Calculated properties

[TASK] V_O near the interface of m-HfO2 (001) over amorphous SiO2, 0.5 Å inside the m-HfO2 layer, measured from interface 2 (remark: one site in one model; shallow levels aren't counted; includes a wider rearrangement of the stack): q_stable at E_F = E_VBM of monoclinic HfO2 = 2 e, defect charge state favoured when the Fermi level sits at the conduction-band minimum of m-HfO2 = -2 e